Computed values

Crystal, Space group, measured, Method, Result
NaCl-type YS, -, density 4.83 g/cm³, DFT-r2SCAN, ρ 4.76 g cm⁻³; formation energy ΔEcp relative to the most competing phases -28 meV atom⁻¹; atomisation energy per atom 5.80 eV/atom; density of states at the Fermi energy 0.45 per eV per atom
BaMg2SnGe, "P4/nmm, tetragonal", -, r2SCAN+rVV10, ρ 4.77 g cm⁻³; formation energy ΔEcp relative to the most competing phases 8 meV atom⁻¹; atomisation energy per atom 3.25 eV/atom; density of states at the Fermi energy 0.15 per eV per atom
AlTeI, "P21/c, monoclinic", -, optB86b-vdW, ρ 4.38 g cm⁻³; formation energy ΔEcp relative to the most competing phases -30 meV atom⁻¹
HgTeF6, "R3, rhombohedral", -, r2SCAN+D4, ρ 6.25 g cm⁻³; formation energy ΔEcp relative to the most competing phases 94 meV atom⁻¹
SrPb3Ti4O12, I4mm, -, DFT-HSE06, ρ 6.73 g cm⁻³
Ba2PdZn, Amm2, -, DFT-PBE, ρ 5.36 g cm⁻³; formation energy ΔEcp relative to the most competing phases -24 meV atom⁻¹; atomisation energy per atom 2.56 eV/atom; density of states at the Fermi energy 0.73 per eV per atom
LaSCl, "P4/nmm, tetragonal", "LaSCl (orthorhombic, α-CeSI type, Pbca): density 4.16 g/cm³ (X-ray density, X-ray powder diffraction)", r2SCAN+D4, ρ 4.21 g cm⁻³; formation energy ΔEcp relative to the most competing phases 23 meV atom⁻¹
CaPd2Ge2, "I4/mmm, tetragonal", -, DFT-r2SCAN, ρ 7.05 g cm⁻³; formation energy ΔEcp relative to the most competing phases -35 meV atom⁻¹; atomisation energy per atom 4.34 eV/atom; density of states at the Fermi energy 0.50 per eV per atom